DFT results

3R-molybdenum disulphide, tellurium substituting for sulfur, at the 3a Wyckoff position with 3 Mo nearest neighbours, average distance 2.40 Å
functional: r2SCAN+rVV10
Q_Bader(Te), q = 0: -0.05 e

C (carbon) (Fd-3m), substitutional tellurium atom
functional: r2SCAN meta-GGA
remark: this charge state isn't settled
Q_Bader(Te), q = +2: 2.12 e
Q_Bader(Te), q = +1: 1.92 e
Q_Bader(Te), q = -1: 2.18 e